Simulation summary

Calculations on gallium impurity at the CSL Σ5 (210)[001] symmetric tilt boundary in fcc aluminum (solute coverage of one atom per 0.89 nm²) with r²SCAN (remark: not checked against measurements) yield a free surface segregation energy E_seg (bulk Al substitutional reference, most stable site on either fracture surface, exothermic negative) of -0.56 eV.